r²SCAN+rVV10 predicts that Ba<sub>2</sub>Al (#139) has a NN Ba–Al separation of 3.53 Å.
DD-RSH-CAM gives an arsenic substitutional on silicon (AsSi) in coesite (SiO<sub>2</sub>) (8f site, fractional coordinates 0.22, 0.41, 0.46) an E(−/+) - E<sub>VBM</sub> of 6.58 eV and an E<sub>CBM</sub> - E(−/+) of 3.93 eV.